First-principles data

Crystal; Space group; Case; Theory; Remark; Result
calcium zinc oxide Ca4ZnO5; I4/m; -; PBE; doubtful; directional harmonic mean hole mass ⟨1/m_h*⟩⁻¹ 2.353 m0
SnSiO4; Pmma; -; PBE; doubtful; directional harmonic mean hole mass ⟨1/m_h*⟩⁻¹ 1.597 m0
GeSiO4; Cmmm; P = 6 GPa; PBE; -; directional harmonic mean hole mass ⟨1/m_h*⟩⁻¹ 1.285 m0
CsKF2; R-3m; -; PBE; doubtful; directional harmonic mean hole mass ⟨1/m_h*⟩⁻¹ 3.717 m0
SnGe3O7; C2; -; r2SCAN; -; directional harmonic mean hole mass ⟨1/m_h*⟩⁻¹ 1.890 m0
YLuSe2F2; R-3m; ε_biax = +1.6% in the (0001) plane, all other strains zero; r²SCAN+D3(BJ); -; directional harmonic mean hole mass ⟨1/m_h*⟩⁻¹ 0.447 m0
ZnCdP2S6; -; sheet, -1% biaxial strain in its plane; PBE; -; "directional harmonic mean hole mass ⟨1/m_h*⟩⁻¹ 0.679 m0; strain-induced change in total energy 2.018 meV per atom; average in-plane stress σ_2D (+ tensile, − compressive) -0.888 N/m"
LaYH2O4; Pm; -; PBEsol; -; directional harmonic mean hole mass ⟨1/m_h*⟩⁻¹ 2.205 m0
δ-MgB2H8; -; ε_biax = +1% in the (100) plane, all other strains zero; r²SCAN+D4; -; "directional harmonic mean hole mass ⟨1/m_h*⟩⁻¹ 1.911 m0; strain-induced change in total energy 0.102 meV per atom; average in-plane normal stress (+ tensile, − compressive) 0.661 GPa"
hafnium zirconium tin oxide Hf2ZrSnO8; P1; +2.4% axial strain along [001] at fixed cross-section; PBEsol; doubtful; directional harmonic mean hole mass ⟨1/m_h*⟩⁻¹ 2.259 m0
SiO2; C2/c; ε_[100] = -0.75%, uniaxial; GLLB-SC; doubtful; directional harmonic mean hole mass ⟨1/m_h*⟩⁻¹ 3.349 m0
Mg2Cd2SeTe3; Fmm2; -; PBEsol; -; "directional harmonic mean hole mass ⟨1/m_h*⟩⁻¹ 0.298 m0; G_Hill 13.19 GPa; Hill Young's modulus E_H 35.74 GPa; polycrystalline Poisson's ratio ν (Hill average) 0.355; aggregate compressional wave velocity V_P 3.511 km/s"